r2SCAN predicts that an O atom (bonded to 1 In, 2 Ga and 1 Zn; 3.51 Å from the defect) at interstitial H (charge +1; as a hydroxyl; nearest metals Zn at 2.4 Å, Zn at 2.5 Å, Zn at 2.6 Å, Ga at 2.6 Å and In at 2.6 Å) in amorphous phase of InGaZnO4 (270 K/ps quench) (remark: such values missed their lab check; a learned potential made the glass) has an oxygen-17 quadrupolar coupling C_Q of 2.06 MHz and an asymmetry ηQ of the quadrupole coupling tensor of 0.53.

transition-state theory on rev-vdW-DF2//r2SCAN+rVV10 gives the reaction O-MoCl3(OH)* + H2O → O-MoCl2(OH)2* + HCl (co-reactant's ligand exchange; following O-H* + MoCl5 → O-MoCl4* + HCl and then O-MoCl4* + H2O → O-MoCl3(OH)* + HCl; the grafted Mo is bonded to one O of the surface) on α-cristobalite SiO2(101) terminated by 4.9 non-geminal single silanol groups per nm² (1.63 nm² surface cell) (remark: r2SCAN+rVV10 missed its lab check on barriers; the products lie above the transition state) a log10 of the number of barrier crossings per second per free site from the gas at 1 Torr, 200 °C of 3.3, a log10 of the number of barrier crossings per second per free site from the gas at 1 Torr, 300 °C of 3.0, a log10 of the number of barrier crossings per second per free site from the gas at 1 Torr, 400 °C of 2.7, a base-10 logarithm of the rate constant (s⁻¹) at 100 °C, with the adsorbed state as the initial state of 2.5, a base-10 logarithm of the rate constant (s⁻¹) at 200 °C, with the adsorbed state as the initial state of 4.5 and a base-10 logarithm of the rate constant (s⁻¹) at 300 °C, with the adsorbed state as the initial state of 5.7.